We ran r2SCAN on the (100) surface of Y4Co4Ga [C2/m] (ending in Y over Y and Co) and found that its specific surface energy is 1.0 J m⁻².
When the (10-11) surface of GdNi3 [R-3m] (ending in half a plane of Gd over Ni) is calculated with r2SCAN, the specific surface energy is 1.8 J m⁻².
When a Li1 O6 Sb1 Sr3(112̄0) slab [R3̄c, no. 167] (terminated by 2 Sr, with 2 O beneath) is calculated with r2SCAN, the specific surface energy is 1.1 J m⁻².
We ran r2SCAN on the (100) surface of MgP2O6 [C2/c] (ending in 2 O over P and O) and found that its specific surface energy is 1.1 J m⁻².
When the (10-10) surface of SrRu2O6 [P-31m] (ending in 2 O over Ru) is calculated with r2SCAN, the specific surface energy is 1.2 J m⁻².
We ran r2SCAN on the (001) surface of SrMg2Au [Cmcm] (ending in Mg over SrAu) and found that its specific surface energy is 0.8 J m⁻².
When a marcasite-type RuP₂(1 1 0) slab (P-terminated, with P and 2 Ru beneath) is calculated with r2SCAN, the specific surface energy is 2.0 J m⁻².
When a chalcopyrite AgGaSe₂(1 0 2) slab (Se-terminated, with Ag₂Ga₂Se₂ beneath) is calculated with r2SCAN+rVV10, the specific surface energy is 0.5 J m⁻².
We ran r2SCAN on the (110) surface of Gd3Sn7 [Cmmm] (ending in half a plane of Sn over Sn and Gd) and found that its specific surface energy is 0.8 J m⁻².
We ran r2SCAN+rVV10 on an As4 Cd2 Sn1(1 0 1) slab [Pnma, no. 62] (Cd₂As-terminated, with As beneath) and found that its specific surface energy is 0.6 J m⁻².
When a Se3 Te1 Zn4(112̄0) slab [R3m, no. 160] (Se3 Te1 Zn4-terminated, with Se3 Te1 Zn4 beneath) is calculated with r2SCAN+rVV10, the specific surface energy is 0.5 J m⁻².
When the (001) surface of K3La(AsO4)2 [P21] (ending in O (out of KAsO) over KAs (out of KAsO) and O) is calculated with r2SCAN, the specific surface energy is 0.7 J m⁻².